First-principles data

Crystal  Space group  System  Method  Remark  Isotropic ⁹¹Zr hyperfine coupling a [MHz]
m-ZrO2  -  Ga incorporated on the Zr sublattice next to La incorporated on the Zr sublattice, charge -1, spin 1/2, about C1 symmetry, nucleus: Zr with 7 O at 2.03 to 2.37 Å, 2.14 Å from the atom with the most spin  r2SCAN on HSE06 geometries  this charge is never the stable one; the isotropic part is numerically unsure by about 3 MHz; the isotropic part lacks core polarization; in a test radical the isotropic part was over 25% off the all-electron value  12.3
ordered Hf0.5Zr0.5O2  No. 7  Ag incorporated on the Hf sublattice, polar orthorhombic phase, Hf and Zr in alternate (001) planes, charge +1, spin 1, about C1 symmetry, nucleus: Zr with 7 O at 2.02 to 2.26 Å, 4.37 Å from the atom with the most spin  DD-PBE0 on HSE06 geometries  hardly checked against measurements for such a metal; a lower, rearranged state exists; the isotropic part is numerically unsure by about 3 MHz; the isotropic part lacks core polarization  6.37